Computed values

With PBE0-D3(BJ)//ωB97X-D3(BJ), we obtain for the reaction SiCl3(NCO)(g) → SiCl3(g) + NCO(g) (remark: not checked against measurements) a 0 K bond dissociation energy of 4.94 eV.